SevenNet-l3i5 (machine-learned potential) gives Nb₂MoCo [P4/mmm, No. 123] a shear modulus (Hill average) of 23.96 GPa, a Young's modulus (Hill average) of 69.18 GPa, an elastic constant C11 of 230.6 GPa, an elastic constant C12 of 201.7 GPa, an elastic constant C13 of 186.5 GPa and an elastic constant C33 of 233.2 GPa.